With hybrid DFT (HSE06), we obtain for a carbon-site vacancy neighboring the hydrogen interstitial (V(C)–H(i)) in 4H-carborundum (at the h site of C, total magnetic moment 0 μ_B for q = +3 and 1 μ_B for q = +2, metastable configuration for q = +3) (remark: one charge is never the lowest (negative U); such values missed their lab check) a Franck–Condon shift d_FC in charge state +3, from the geometry of charge state +2 of 0.64 eV and a Franck–Condon shift d_FC in charge state +2, from the geometry of charge state +3 of 0.75 eV.
With r2SCAN+rVV10, we obtain for the band of the bend of OH bonded to Ga (mixed with the rock of CH3 bonded to Si; the lower in wavenumber of 2 such; 2 modes per cell) at the reacting site after the step O-H* + SiMe3(NMe2) → O-SiMe3* + HNMe2 on GaAs(110) passivated with one OH group on every outermost Ga and one H atom on every outermost As (computational cell 1.4 nm² in area) (remark: the product may have lower forms) a lower end of the band's harmonic frequency range of 833 1/cm and a ν̃_harm of the band's highest-wavenumber component of 841 1/cm.
Calculations on an MFM capacitor at 0 V (ferroelectric: Pca21 HfO2 (111), both electrodes: Au (111)) (6 cation layers, mismatch taken up by straining the fcc Au, abrupt interfaces, no domain walls, P = 0 taken at cubic fluorite) with TASK on r2SCAN+rVV10 geometries (remark: the same calculation in HSE06 missed its lab check; the electrode is strained by up to 7.7%; an electrode reconstructed) yield an n-type Schottky barrier with polarisation pointing away from the interface of 3.19 eV, an n-type Schottky barrier with polarisation pointing towards the interface of 2.52 eV, a Schottky barrier for holes Φ_Bp (P away from the contact) of 2.62 eV and a hole injection barrier at the electrode to which the polarization points of 3.29 eV.
Calculations on the reaction 1/2 Br2(g) → Br(surface) on Br/ZrN(100) with 1.2 Br atoms nm⁻² adsorbed on the originally clean surface (periodic surface cell, 0.84 nm² in area) with RPBE//r2SCAN+rVV10 (remark: not checked against measurements) yield a mean ΔE_rxn from zero up to this coverage of -2.59 eV.
Calculations on H migration toward the surface in a ferromagnetic Co(0001) slab (14.7 H atoms per nm² adsorbed (7 per cell), weakest-bound atom only, from its most stable site no deeper than 2.15 Å to the most stable adsorption site, remaining H left on the surface, over-the-barrier only) with RPBE + harmonic transition-state theory on rescaled rev-vdW-DF2 geometries and vibrations (remark: not checked against measurements; the saddle leads to a state with another adatom moved) yield a base-10 logarithm of the rate constant in s⁻¹ at 200 °C of 10.7, a base-10 logarithm of the rate constant in s⁻¹ at 300 °C of 11.1 and a base-10 logarithm of the rate constant in s⁻¹ at 400 °C of 11.4.
Calculations on the MoSi2(10-11) surface reaction SiI2* → SiI* + I* (hexagonal crystal structure, Si-terminated slab) with rev-vdW-DF2 (remark: this method missed its lab check; the surface itself rearranges) yield an activation energy from the adsorbed reactant of 0.06 eV.
With DFT (r2SCAN), we obtain for a Si vacancy with added 3 H near the interface of HfO2 on Si(001) (3.1 Å into the Si from interface 1, the upper (001) face of Si against HfO2) (remark: one site in one model; shallow levels aren't counted) a stable charge state at the Si VBM of 1 e and a q(E_F = E_C), Si of -1 e.
Calculations on substitutional selenium neighboring the fluorine interstitial (Se(Si)–F(i)) in c-elemental silicon (lowest-energy configuration for each charge state) with hybrid DFT (HSE06) yield a change in defect formation energy at -1.5% volumetric strain under hydrostatic deformation, charge state 0 of 135 meV, a change in defect formation energy at +1.5% volumetric strain under hydrostatic deformation, charge state 0 of -136 meV and an E_form(ε = -1%) − E_form(ε = 0), uniaxial σ ∥ [110], q = 0, lowest-energy orientation of -15 meV.
Calculations on an In atom (bonded to 5 O; to 6 O without the defect; 2.39 Å from the defect) at an O vacancy with one H 3.4 Å away (charge -1; as H on metal; the missing O was bonded to 3 In and 1 Zn; the metals nearest to the vacant site are In at 1.7 Å, In at 2.0 Å, In at 2.4 Å, In at 2.5 Å and Zn at 3.7 Å) in amorphous In-Zn-O with In:Zn = 5:1 with LAK on r2SCAN geometries (remark: such values missed their lab check, which had only other elements; a learned potential made the glass; the structure isn't a minimum in HSE06; it may ionize in a larger cell; metals trap two of the electrons, and in HSE06 such forms are almost never as stable as charge +1) yield a ¹¹⁵In NMR quadrupolar coupling parameter C_Q of 310 MHz.
Calculations on the reaction Cu* + Cl* + HNMe2(g) → Cu(NMe2)* + HCl(g) at a top Cu atom (originally bonded to 3 Cl) on CuCl(110) surface (periodic surface cell, 1.60 nm² in area) with ωB97M-V//r2SCAN+rVV10 (remark: not checked against measurements; the whole slab distorted, so it may not be the real surface) yield a ligand uptake energy (negative = exothermic) of 1.10 eV.
With hybrid DFT (HSE06), we obtain for lead-site hafnium (HfPb) in tetragonal perovskite lead titanium oxide (remark: spin-orbit coupling matters here, and is left out; less sure for a partly filled d or f shell; the host's gap is unsure) a (1+/2+) charge transition level below the CBM of 0.45 eV.
With DFT (r2SCAN), we obtain for Si on Ga's site with added H near the interface of amorphous SiO2 on β-Ga2O3(-201) (2.5 Å into the β-Ga2O3 from interface 1) (remark: one site in one model; shallow levels aren't counted; its depth differs with its charge) a stable charge across the gap of β-Ga2O3 of 2 e.
Calculations on an ordered monolayer of the carboxylic acid C11H5F17O2 (R-COOH → RCOO* + ½ H2, R = 1H,1H,2H,2H-perfluorodecyl) on clean Au(111) (3.43 molecules/nm², 1 per cell) with optB88-vdW on rev-vdW-DF2 geometries (remark: not checked against measurements; noisy by about 0.05 eV; without the herringbone reconstruction) yield a substrate workfunction (WF) before SAM deposition of 5.49 eV.
Calculations on aluminum-site rhenium (ReAl) in wurtzite aluminium nitride (charge +2, spin 1, about C3v symmetry, nucleus: N with 3 Al at 1.96 Å and 1 Re at 1.97 Å, 1.97 Å from the atom with the most spin) with r2SCAN on HSE06 geometries yield a ¹⁴N NQCC of 1.48 MHz and a site spin magnetisation (Voronoi-cell integration) of 0.126 electrons.
Calculations on substitutional aluminum neighboring substitutional magnesium (AlC–MgC) in diamond (carbon) (charge 0, spin 1/2, about Cs symmetry, nucleus: C with 4 C at 1.53 to 1.55 Å, 2.43 Å from the atom with the most spin, mean of 2 alike) with hybrid DFT (HSE06) yield an isotropic HFCC for ¹³C of 10.6 MHz, a ¹³C anisotropic hyperfine parameter b (A∥ = a + 2b) of 2.72 MHz, a site spin magnetisation (Voronoi-cell integration) of 0.019 electrons, a s-projected spin magnetization within the atom's PAW sphere of 0.002 electrons and a net p-electron spin within the atom's projector augmented-wave sphere of 0.013 electrons.
With rev-vdW-DF2, we obtain for COOH* on Ru(10-15) with C5H5 preadsorbed at 1.8 nm⁻² (slab area 1.69 × 10⁻¹⁴ cm² per cell) (remark: this method missed its lab check on clean surfaces) a ΔE_form with H2O, CH4 and H2 gases as the energy reference of 0.60 eV.
Calculations on germanium on the phosphorus sublattice at the In-core 90° Shockley partial dislocation in cubic indium(III) phosphide (InP) (F-43m) (Burgers vector 1/6⟨112⟩, line along ⟨110⟩, glide plane (111), core structure: glide set, with the double-period reconstruction, one defect per 16.7 Å of line) with DFT (r2SCAN) (remark: this method missed its lab check in Si; includes the potential of a charged line, which depends on the cell) yield a segregation energy to the dislocation with E_F at VBM + 0.54 eV, sign chosen so that positive means attraction of 0.97 eV and a segregation energy to the dislocation with E_F at VBM + 1.03 eV, sign chosen so that positive means attraction of 0.32 eV.
With RPBE//r2SCAN+rVV10, we obtain for the etch step (*NH)2(*O)SiF + HF(g) + NH3(g) → (*NH)(*O)SiF2···*NH2 + NH3(g) (HF adding across the Si-N back bond, with NH3 as the proton's relay; NH in place of two of the site's O neighbours) on hydroxylated α-cristobalite SiO2(101) surface with a single-silanol density of 4.9 OH/nm² (periodic surface cell, 1.63 nm² in area) (remark: r2SCAN+rVV10 missed its lab check on barriers; a higher saddle may lie on the way; the saddle covers only a later part of the step) an E(TS) − E(adsorbed state) of 0.68 eV, a ΔE_TS (relative to the separated reactants) of -0.16 eV and an overall energy barrier, desorption included (largest energy rise from any state to any later state) of 0.86 eV.
Calculations on cleavage of the Ge(OH)-Ge back bond (the Ge-Ge bond) by aqueous OH⁻ at a corner of a ten-atom Ge cluster capped with H, representing a Ge(111) face (direct mechanism with no adduct intermediate, 3 additional explicit waters, etchant concentration 1 mol/L) with ωB97M-V/SMD//B3LYP-D4 (remark: this method missed its lab check) yield an electronic energy of the pre-reaction complex with respect to the separated reactants of -56.3 kJ/mol, an electronic energy of the post-cleavage intermediate (new group on the central atom) minus the sum of the electronic energies of the isolated reactants of -14.9 kJ/mol, an E_el(TS2, H transfer) − E_el(separated reactants) of 42.0 kJ/mol and an electronic energy change from the isolated reactants to the product complex of -30.3 kJ/mol.
Calculations on interstitial He at the ⟨100⟩ edge dislocation in W (Im-3m) (Burgers vector ⟨100⟩, line along ⟨011⟩, glide plane (011), one defect per 8.9 Å of line) with DFT (PBEsol) yield a shortest interatomic distance to He at the core of 1.81 Å, a Löwdin atomic charge of He at the dislocation core of 0.18 e, a distance r from the core center, most stable site of 0.9 Å and an excess Voronoi cell volume at its preferred segregation site in the solute-free core of 14.2 %.
With r2SCAN on HSE06 geometries, we obtain for aluminum-site zinc neighboring an aluminum-site vacancy (ZnAl–VAl) in α-aluminium oxide (R-3c) (charge -2, spin 1, about C1 symmetry, nucleus: O with 3 Al at 1.87 to 1.93 Å, with the most spin) a nuclear quadrupole coupling constant of ¹⁷O of -11.1 MHz and a site spin magnetisation (Voronoi-cell integration) of 0.690 electrons.
With ωB97X-D3(BJ), we obtain for gaseous Si(OCH2CH3)(OCH3)3 a dipole moment of 0.21 D.
With DD-RSH-CAM, we obtain for germanium-site lithium (LiGe) in tetragonal germanium oxide a luminescence band width at 300 K for capture of an electron by the defect with charge -2 of 0.80 eV.
With PBEsol ΔSCF on r2SCAN geometries, we obtain for titanium-site gold (AuTi) in tetragonal strontium titanium oxide (charge -1, atom: Au with 6 O at 1.99 to 2.34 Å, part of the defect) (remark: such values missed their lab check, which had only other elements; the frozen core may make Au's shifts too large) an Au 4f BE shift referenced to the gold-on-titanium defect with charge -3 of 1.67 eV.
With HSE06 on r2SCAN+rVV10 geometries, we obtain for HfO2 in the tetragonal P42/nmc phase with 9.38% lanthanum and 9.38% phosphorus substitution on the cation sublattice (stress-free, Hf26La3P3O64 SQS supercell, one configuration) (remark: the same calculation in r2SCAN+rVV10 missed its lab check; the tetragonal cell is distorted, and is tetragonal only on average) an energy referenced to the monoclinic P2_1/c phase of -78.9 meV per formula unit.
Calculations on the etch step *Ga + *NH2 + HF(g) + HF(g) → *Ga-F + HF(g) + NH3(g) (HF turning NH2 into NH3, with a second HF as the proton's relay) on GaN(0001), with NH2 on three in four of the top Ga atoms and NH3 on the rest (1.05 nm² cell) with ωB97M-V//r2SCAN+rVV10 (remark: not checked against measurements; the polar slab has an unscreened field) yield an energy change of reaction, separated reactants to products after desorption of -1.24 eV, an E_rxn at the best site found, isolated reactants to isolated products of -1.24 eV and an energy of the adsorbed product state with respect to the separated reactants of -0.49 eV.
Calculations on the elementary step Al(CH3CH(CH2)CH3)2* + NiCl2* → Al(CH3CH(CH2)CH3)2Cl* + NiCl* over Ni2Al3(10-11) with Al termination with optB88-vdW//rev-vdW-DF2 (remark: the same calculation in rev-vdW-DF2 missed its lab check; a lower path, on which other bonds change too, may exist) yield an activation barrier with respect to the separately adsorbed reactants of 0.84 eV.
With a mean-field microkinetic model on rev-vdW-DF2 (worse than guessing on published processes), we obtain for thermal ALD of Ir on Ir(111) from Ir(hfac)(CO)2, then NH3 (doses: 10 Pa for 2 s then 100 Pa for 10 s, with 5 s purges, hfac: hexafluoroacetylacetonate) (remark: this model missed its lab check; the model has no sink for the precursor's carbon, so any that stays limits growth; self-limited growth) a net growth per cycle (GPC) of Ir at 400 °C of 3.1 atoms/nm².
Calculations on oxygen vacancy with incorporated nitrogen near the interface between amorphous Al2O3 and the amorphous InGaZnO4 beneath it (2.0 Å deep in a-Al2O3, measured from interface 2) with HISS (remark: one site in one model; the passivant doesn't stay bonded at the defect; includes a wider rearrangement of the stack; an unsure charge correction; its depth differs with its charge; the same calculation in HSE06 missed its lab check) yield a (+5/+4) charge transition level above the VBM of amorphous InGaZnO4 of 1.43 eV and a (+4/+1) charge transition level above the VBM of amorphous InGaZnO4 of 2.10 eV.
With ωB97M-V/SMD//B3LYP-D4, we obtain for Ge–Ge bond cleavage in the SiGe cluster model Ge(SiH3)2(OH)-GeH3 by HF2⁻ in aqueous solution (direct mechanism with no adduct intermediate, 3 additional explicit waters, etchant concentration 1 mol/L) (remark: this method missed its lab check; ωB97M-V's barriers for Ge and SiGe are far above those from measured etch rates) a log10 of the pseudo-first-order Eyring rate constant per bond in s⁻¹ at 25 °C and 1 mol/L etchant of -9.2 and a per-bond log_10(k_TST/L mol⁻¹ s⁻¹) at 25 °C in the dilute limit of -9.2.
With ωB97M-V without VV10//ωB97X-D3(BJ), we obtain for gaseous Ti(C5Me5)H3 (name: trihydrido(pentamethylcyclopentadienyl)titanium) (remark: not checked against measurements) an α_iso (static, electronic) of 23.2 Å^3.
Calculations on a free-standing (111) film of 6 cation layers cut from monoclinic (P21/c) ZrO2 (bare, doped with 1 Ge for Zr per 49 Å² cell, dopants in the second cation layer) with LDA on r2SCAN+rVV10 geometries (remark: not checked against measurements) yield a Ge dopant formation energy with rutile GeO2 as source and monoclinic ZrO2 as sink of 0.754 eV per Ge and a ΔE_vac(doped) − ΔE_vac(undoped) with ΔE_vac taken as dopant-side face minus far face of 0.12 eV.